Calculated properties

zinc sulfide ZnS [P6_3mc] by r²SCAN shifted to the HSE06 gap -> absorption threshold for vertical transitions at α = 1 μm⁻¹ 3.41 eV, theoretical absorption onset energy minus bandgap 0.02 eV, absorption threshold for vertical transitions at α = 10 μm⁻¹ 4.57 eV, linear absorption coefficient (direct transitions, 589 nm) 0.00 per μm, η_max of an ideal 0.5 μm thick solar cell (direct transitions only) 1.6 %
C21H19N3O4 [P1] by r²SCAN+rVV10 shifted to the HSE06 gap -> absorption threshold for vertical transitions at α = 1 μm⁻¹ 4.03 eV, theoretical absorption onset energy minus bandgap 0.02 eV, absorption threshold for vertical transitions at α = 10 μm⁻¹ 4.06 eV, linear absorption coefficient (direct transitions, 589 nm) 0.00 per μm, η_max of an ideal 0.5 μm thick solar cell (direct transitions only) 0.0 %
C14H18BrNO3 [P-1] by r²SCAN+rVV10 shifted to the HSE06 gap -> absorption threshold for vertical transitions at α = 1 μm⁻¹ 3.56 eV, theoretical absorption onset energy minus bandgap 0.04 eV, absorption threshold for vertical transitions at α = 10 μm⁻¹ 4.40 eV, linear absorption coefficient (direct transitions, 589 nm) 0.00 per μm, η_max of an ideal 0.5 μm thick solar cell (direct transitions only) 1.0 %
Sr3BiMnO6 [P21/c] by r²SCAN+U shifted to the HSE06 gap -> absorption threshold for vertical transitions at α = 1 μm⁻¹ 3.35 eV, theoretical absorption onset energy minus bandgap 0.47 eV, absorption threshold for vertical transitions at α = 10 μm⁻¹ 4.89 eV, linear absorption coefficient (direct transitions, 589 nm) 0.00 per μm, η_max of an ideal 0.5 μm thick solar cell (direct transitions only) 1.8 %
C17H18O4 [Cc] by r²SCAN+rVV10 shifted to the HSE06 gap -> absorption threshold for vertical transitions at α = 1 μm⁻¹ 3.38 eV, theoretical absorption onset energy minus bandgap 0.00 eV, absorption threshold for vertical transitions at α = 10 μm⁻¹ 3.46 eV, linear absorption coefficient (direct transitions, 589 nm) 0.00 per μm, η_max of an ideal 0.5 μm thick solar cell (direct transitions only) 1.8 %
TiAlCa2Si2O9F [P1] by r²SCAN shifted to the HSE06 gap -> absorption threshold for vertical transitions at α = 1 μm⁻¹ 5.30 eV, theoretical absorption onset energy minus bandgap 0.06 eV, absorption threshold for vertical transitions at α = 10 μm⁻¹ 5.59 eV, linear absorption coefficient (direct transitions, 589 nm) 0.00 per μm, η_max of an ideal 0.5 μm thick solar cell (direct transitions only) 0.0 %
InSO5H [C2/c] by r²SCAN shifted to the HSE06 gap -> absorption threshold for vertical transitions at α = 1 μm⁻¹ 6.01 eV, theoretical absorption onset energy minus bandgap 0.62 eV, absorption threshold for vertical transitions at α = 10 μm⁻¹ 7.34 eV, linear absorption coefficient (direct transitions, 589 nm) 0.00 per μm, η_max of an ideal 0.5 μm thick solar cell (direct transitions only) 0.0 %
LaTiNbO6 [Pna21] by r²SCAN shifted to the HSE06 gap -> absorption threshold for vertical transitions at α = 1 μm⁻¹ 4.53 eV, theoretical absorption onset energy minus bandgap 0.08 eV, absorption threshold for vertical transitions at α = 10 μm⁻¹ 4.70 eV, linear absorption coefficient (direct transitions, 589 nm) 0.00 per μm, η_max of an ideal 0.5 μm thick solar cell (direct transitions only) 0.0 %
C6H4ClNO3 [P2_1/c] by r²SCAN+rVV10 shifted to the HSE06 gap -> absorption threshold for vertical transitions at α = 1 μm⁻¹ 4.13 eV, theoretical absorption onset energy minus bandgap 0.29 eV, absorption threshold for vertical transitions at α = 10 μm⁻¹ 4.22 eV, linear absorption coefficient (direct transitions, 589 nm) 0.00 per μm, η_max of an ideal 0.5 μm thick solar cell (direct transitions only) 0.0 %
C5H4ClN3O2 [Pnma] by r²SCAN+rVV10 shifted to the HSE06 gap -> absorption threshold for vertical transitions at α = 1 μm⁻¹ 3.52 eV, theoretical absorption onset energy minus bandgap 0.12 eV, absorption threshold for vertical transitions at α = 10 μm⁻¹ 3.52 eV, linear absorption coefficient (direct transitions, 589 nm) 0.00 per μm, η_max of an ideal 0.5 μm thick solar cell (direct transitions only) 1.1 %
C20H26N4 [P-1] by r²SCAN+rVV10 shifted to the HSE06 gap -> absorption threshold for vertical transitions at α = 1 μm⁻¹ 5.03 eV, theoretical absorption onset energy minus bandgap 0.12 eV, absorption threshold for vertical transitions at α = 10 μm⁻¹ 5.06 eV, linear absorption coefficient (direct transitions, 589 nm) 0.00 per μm, η_max of an ideal 0.5 μm thick solar cell (direct transitions only) 0.0 %
KTeOF3 [P4_2/n] by r²SCAN shifted to the HSE06 gap -> absorption threshold for vertical transitions at α = 1 μm⁻¹ 5.93 eV, theoretical absorption onset energy minus bandgap 0.20 eV, absorption threshold for vertical transitions at α = 10 μm⁻¹ 6.15 eV, linear absorption coefficient (direct transitions, 589 nm) 0.00 per μm, η_max of an ideal 0.5 μm thick solar cell (direct transitions only) 0.0 %
aluminum iridium fluoride AlIrF6 [R-3] by r²SCAN shifted to the HSE06 gap + spin-orbit coupling -> absorption threshold for vertical transitions at α = 1 μm⁻¹ 4.34 eV, theoretical absorption onset energy minus bandgap 0.11 eV, absorption threshold for vertical transitions at α = 10 μm⁻¹ 8.57 eV, linear absorption coefficient (direct transitions, 589 nm) 0.00 per μm, η_max of an ideal 0.5 μm thick solar cell (direct transitions only) 0.0 %
strontium terbium protactinium oxide Sr2TbPaO6 [P2_1/c] by r²SCAN shifted to the HSE06 gap (remark: 4f levels left out) -> absorption threshold for vertical transitions at α = 1 μm⁻¹ 5.72 eV, theoretical absorption onset energy minus bandgap 0.29 eV, absorption threshold for vertical transitions at α = 10 μm⁻¹ 6.40 eV, linear absorption coefficient (direct transitions, 589 nm) 0.00 per μm, η_max of an ideal 0.5 μm thick solar cell (direct transitions only) 0.0 %
PbZnSe2O8 [R-3] by r²SCAN shifted to the HSE06 gap -> absorption threshold for vertical transitions at α = 1 μm⁻¹ 5.58 eV, theoretical absorption onset energy minus bandgap 0.45 eV, absorption threshold for vertical transitions at α = 10 μm⁻¹ 6.08 eV, linear absorption coefficient (direct transitions, 589 nm) 0.00 per μm, η_max of an ideal 0.5 μm thick solar cell (direct transitions only) 0.0 %
Tl2FeCl2F2 [C2/m] by r²SCAN+U+rVV10 shifted to the HSE06 gap -> absorption threshold for vertical transitions at α = 1 μm⁻¹ 4.20 eV, theoretical absorption onset energy minus bandgap 0.81 eV, absorption threshold for vertical transitions at α = 10 μm⁻¹ 4.62 eV, linear absorption coefficient (direct transitions, 589 nm) 0.00 per μm, η_max of an ideal 0.5 μm thick solar cell (direct transitions only) 0.2 %
manganese zirconium oxide MnZrO3 [R3c] by r²SCAN+U shifted to the HSE06 gap -> absorption threshold for vertical transitions at α = 1 μm⁻¹ 4.63 eV, theoretical absorption onset energy minus bandgap 0.05 eV, absorption threshold for vertical transitions at α = 10 μm⁻¹ 4.69 eV, linear absorption coefficient (direct transitions, 589 nm) 0.00 per μm, η_max of an ideal 0.5 μm thick solar cell (direct transitions only) 0.0 %
N2H8TiF5 [Pnma] by r²SCAN+U+rVV10 shifted to the HSE06 gap -> absorption threshold for vertical transitions at α = 1 μm⁻¹ 3.50 eV, theoretical absorption onset energy minus bandgap 0.15 eV, absorption threshold for vertical transitions at α = 10 μm⁻¹ 8.09 eV, linear absorption coefficient (direct transitions, 589 nm) 0.00 per μm, η_max of an ideal 0.5 μm thick solar cell (direct transitions only) 0.6 %
sodium silver mercury chloride Na2Ag2HgCl6 [C2/m] by r²SCAN+rVV10 shifted to the HSE06 gap -> absorption threshold for vertical transitions at α = 1 μm⁻¹ 3.36 eV, theoretical absorption onset energy minus bandgap 0.44 eV, absorption threshold for vertical transitions at α = 10 μm⁻¹ 3.67 eV, linear absorption coefficient (direct transitions, 589 nm) 0.00 per μm, η_max of an ideal 0.5 μm thick solar cell (direct transitions only) 1.8 %
KVO5P [Pna2_1] by r²SCAN+U shifted to the HSE06 gap -> absorption threshold for vertical transitions at α = 1 μm⁻¹ 3.07 eV, theoretical absorption onset energy minus bandgap 0.22 eV, absorption threshold for vertical transitions at α = 10 μm⁻¹ 4.95 eV, linear absorption coefficient (direct transitions, 589 nm) 0.00 per μm, η_max of an ideal 0.5 μm thick solar cell (direct transitions only) 3.9 %
C11H11Cl4N3OPd [P-1] by r²SCAN+rVV10 shifted to the HSE06 gap -> absorption threshold for vertical transitions at α = 1 μm⁻¹ 2.87 eV, theoretical absorption onset energy minus bandgap 0.04 eV, absorption threshold for vertical transitions at α = 10 μm⁻¹ 4.13 eV, linear absorption coefficient (direct transitions, 589 nm) 0.00 per μm, η_max of an ideal 0.5 μm thick solar cell (direct transitions only) 5.8 %
L-SbOF [Pnma] by r²SCAN+rVV10 shifted to the HSE06 gap -> absorption threshold for vertical transitions at α = 1 μm⁻¹ 4.62 eV, theoretical absorption onset energy minus bandgap 0.44 eV, absorption threshold for vertical transitions at α = 10 μm⁻¹ 5.14 eV, linear absorption coefficient (direct transitions, 589 nm) 0.00 per μm, η_max of an ideal 0.5 μm thick solar cell (direct transitions only) 0.0 %
yttrium copper magnesium oxide YCuMg30O32 [P4/mmm] by r²SCAN shifted to the HSE06 gap -> absorption threshold for vertical transitions at α = 1 μm⁻¹ 4.97 eV, theoretical absorption onset energy minus bandgap 1.61 eV, absorption threshold for vertical transitions at α = 10 μm⁻¹ 7.24 eV, linear absorption coefficient (direct transitions, 589 nm) 0.00 per μm, η_max of an ideal 0.5 μm thick solar cell (direct transitions only) 0.1 %
RbAtF2 [R-3m] by r²SCAN shifted to the HSE06 gap -> absorption threshold for vertical transitions at α = 1 μm⁻¹ 5.01 eV, theoretical absorption onset energy minus bandgap 2.26 eV, absorption threshold for vertical transitions at α = 10 μm⁻¹ 5.71 eV, linear absorption coefficient (direct transitions, 589 nm) 0.00 per μm, η_max of an ideal 0.5 μm thick solar cell (direct transitions only) 0.4 %